Q: What does HSE06 give for Sc2CdSi2 in P4/mbm?
A: The formation enthalpy is -0.67 eV/atom.

Task: estimate the WC result for orthorhombic AgAu₂Hf₃Zn₆ in Immm, #71 (remark: doubtful: it includes the strain energy of another functional's geometry).
Answer: formation enthalpy -0.18 eV/atom